gas-phase ion-pair formation e⁻ + HfCp2F2 → HfCp2F⁺ + F⁻ + e⁻
functional: r²SCAN-D4//ωB97X-D3(BJ)
remark: not checked against measurements
thermochemical onset at 0 K: 8.88 eV